DFT results

Crystal, Symmetry, System, Method, Remark, Result
wurtzite AlN co-doped with Ca (16.7% of cation sites) and Sn (16.7% of cation sites), -, "fully relaxed, single Al₃₂Ca₈Sn₈N₄₈ SQS", DFT-LDA, -, "longitudinal bulk acoustic wave velocity along the c axis, open circuit 8.31 km/s"
the gas-phase dissociative electron attachment e⁻ + Mg(NMe2)(OH) → Mg(OH) + NMe2⁻, -, -, PBE0-D3(BJ)//ωB97X-D3(BJ), not checked against measurements, thermodynamic threshold energy at 0 K 2.23 eV
single gas-phase pair of neutral Be and Fe atoms, -, "unrestricted formalism, lowest electronic state obtained", scalar-relativistic Hartree-Fock, unlike r2SCAN's, twice the total spin projection (2S_z) at 0.5 Å 2; twice the total spin projection (2S_z) at 0.6 Å 2; twice the total spin projection (2S_z) at 0.7 Å 2; twice the total spin projection (2S_z) at 1.1 Å 4; twice the total spin projection (2S_z) at 2 Å 6
"erbium-doped AlN, rocksalt phase, doping level 8.33% of cation sites", -, "fully relaxed, single Al₄₄Er₄N₄₈ SQS", r²SCAN+rVV10, -, mean Bader net atomic charge on aluminum 2.53 e; mean Bader net atomic charge on erbium 1.91 e; mean Bader net atomic charge on nitrogen -2.48 e
Si–O bond cleavage by aqueous HF₂⁻ in the low-k organosilicate cluster model Si(CH₃)₂F-OSiH₃, -, "3 additional explicit water molecules, 1 M etchant, associative mechanism", LC-ωPBE-D3(BJ)/SMD//B3LYP-D4, this method missed its lab check, "Gibbs free energy of the reactant complex relative to the separated reactants at 25 °C 36.1 kJ mol⁻¹; Gibbs free energy of the first transition state (Si-F bond formation) relative to the separated reactants at 25 °C 58.7 kJ mol⁻¹; free energy of the adduct intermediate relative to the isolated reactants at 25 °C 54.5 kJ mol⁻¹; ΔG(TS2, Si–O cleavage + H transfer) vs. separated reactants at 25 °C 66.9 kJ mol⁻¹; Gibbs free energy of the product complex relative to the separated reactants at 25 °C 39.8 kJ mol⁻¹"
Cu(OH) + F channel of gas-phase CuF(OH) dissociation, -, -, CCSD(T)//ωB97X-D3(BJ), not checked against measurements, D_0 3.81 eV
amorphous InGaZnO₄ with a low mass density of 5.53 g cm⁻³, -, "In atom (bonded to 5 O; 2.48 Å from the defect) at an O vacancy (charge +2; the missing O was bonded to 1 In, 1 Ga and 1 Zn; nearest metals Zn at 2.4 Å, In at 2.5 Å, Ga at 2.7 Å, Zn at 3.0 Å and In at 3.2 Å)", r2SCAN meta-GGA, "not checked against measurements; a learned potential made the glass; without the cell's charged background, about 0.2 eV higher per unit of positive charge; with the core hole its sign may differ", "In 1s BE shift (initial state only) vs. mean In BE of the defect-free film 0.47 eV; initial-state contribution to the In 1s binding energy shift, referenced to the same atom with no defect present 0.41 eV"
otherwise Cl-covered Si(001)-2×1, -, "reaction SiH3CH3(g) → SiH3* + CH3* (dissociative adsorption) at the two atoms of one dimer (bare Si and bare Si), 2.36 nm² cell", transition-state theory on HSE06-D3(BJ)//r²SCAN+rVV10, r2SCAN+rVV10 missed its lab check on barriers; a higher saddle may lie on the way, log10 of the pseudo-first-order rate constant (s⁻¹) for reaction of a free site with the gas at 1 Torr and 400 °C -1.7; log10 of the pseudo-first-order rate constant (s⁻¹) for reaction of a free site with the gas at 1 Torr and 600 °C -0.9; log10 of the pseudo-first-order rate constant (s⁻¹) for reaction of a free site with the gas at 1 Torr and 800 °C -0.4; log10 of the pseudo-first-order rate constant (s⁻¹) for reaction of a free site with the gas at 1 Torr and 1000 °C 0.0; log10 of the rate constant (s⁻¹) for reaction from the adsorbed state at 400 °C 2.9; log10 of the rate constant (s⁻¹) for reaction from the adsorbed state at 600 °C 4.9
aqueous-phase scission of the germanium–silicon bond in Ge(SiH₃)(OH)₂-SiH₃ (a molecular model for SiGe) by the F⁻ ion, -, "1 further explicit water, etchant at 1 mol/L, an alternative to the lowest path found, associative path", ωB97M-V/SMD//B3LYP-D4, "this method missed its lab check; with so few waters the separated reactants lie too high, so the etchant seems too reactive; ωB97M-V's barriers for Ge and SiGe are far above those from measured etch rates", "overall free-energy barrier ΔG‡ (25 °C, largest climb from the reactants or any earlier minimum) 100.1 kJ mol⁻¹"
clean m-HfO₂(1̄11), -, "one impact of a neutral 50 eV Ar atom, incident along the normal, aimed at a point 0.1 Å from the highest atom, which is O, on a line that passes 0.10 Å from O at the top and 1.82 Å from Hf 0.9 Å below the top, slab at 0 K, depths below the host's highest atom, negative above it", r²SCAN molecular dynamics, "one trajectory, not a mean", r(projectile–nearest atom) at t = 30.8 fs 2.15 Å; r(projectile–nearest atom) at t = 61.9 fs 2.54 Å; r(projectile–nearest atom) at t = 90.6 fs 2.83 Å; r(projectile–nearest atom) at t = 115.9 fs 3.23 Å; r(projectile–nearest atom) at t = 163.7 fs 3.94 Å; r(projectile–nearest atom) at t = 189.3 fs 4.08 Å
4H-silicon carbide, -, "Ni interstitial defect, 4H polytype, charge +2, spin 1, about C3v symmetry, nucleus: Ni with 6 C at 2.08 to 2.26 Å and 6 Si at 2.15 to 2.56 Å, part of the defect and with the most spin", r²SCAN on HSE06 geometries, not checked against measurements, eQV_zz/h for ⁶¹Ni 0.25 MHz
TaNiB₂, "Pnma, orthorhombic", "geometry optimized at the r²SCAN level, axis convention b < a < c", PBEsol + Boltzmann transport with a constant mean free path, not checked against measurements, transverse orbital magnetoresistance ratio averaged over three axes for field times mean free path of 100 T nm 1.9 %; transverse orbital magnetoresistance ratio averaged over three axes for field times mean free path of 1000 T nm 39 %; orbital LMR at B × MFP = 100 T nm (mean of three axes) 0.68 %; orbital LMR at B × MFP = 1000 T nm (mean of three axes) 14 %
adsorbed O atom (O_ad) on free-standing monolayer 1T-HfS₂, -, -, dielectric-dependent range-separated hybrid r²SCAN, the same atoms are lower as another defect; such values missed their lab check, "trap level Et − Ev (+2/0) 0.51 eV; trap depth Ec − Et (+2/0) 2.54 eV; Fermi-level position of the +2/0 charge-state transition, with the vacuum level as zero -6.98 eV"
β-silicon nitride, -, "Si vacancy paired with an O interstitial defect, charge -3, spin 1/2, about Cs symmetry, nucleus: N with 2 Si at 1.61 to 1.62 Å, 3.65 Å from the atom with the most spin", r²SCAN on HSE06 geometries, -, ¹⁴N nuclear quadrupole coupling constant 1.07 MHz; local spin population from Voronoi analysis 0.032 electrons
wurtzite AlN with Lu on 16.7% of the cation sites, -, "(0001) film at 0% biaxial strain, one quasi-random Al40Lu8N48 cell, single domain", r²SCAN+rVV10, not checked against measurements, "piezoelectric stress coefficient e33 1.85 C/m2; piezoelectric stress coefficient e31 -0.70 C/m2; piezoelectric stress coefficient e15 -0.32 C/m2; effective thin-film piezoelectric coefficient e31,f -1.48 C/m2"
intermediate in the aqueous cleavage of the Si-Si bond of SiF3-SiH3 (a cluster model of silicon) by HF, -, "3 further explicit waters, etchant at 1 mol/L, associative path; at this point: adduct", ωB97M-V/SMD//B3LYP-D4, -, bond order (Wiberg) of the Si–Si linkage to the departing fragment 0.90; intrinsic atomic orbital (IAO) charge on the Si center 1.67 e; q_IAO(leaving Si) 0.30 e